Simulation summary

Compound; Space group; System; Theory; Result
S3Sb4Te3; Cm, No. 8; -; HSE06; calculated band-gap energy 0.36 eV
Zr5Al6; Cmmm; -; r2SCAN; average formation energy E_f for a vacancy set 2.04 eV
keithconnite (Pd20Te7); -; (2-1-13) surface; r²SCAN+rVV10; E_surf 1.22 J/m²
MnPd5S; P4/mmm, No. 123; -; r²SCAN+rVV10; "ρ 9.81 g/cm^3; energy relative to competing phases -2 meV/atom; E_coh per atom 4.47 eV per atom; DOS(E_F) 0.37 per eV per atom"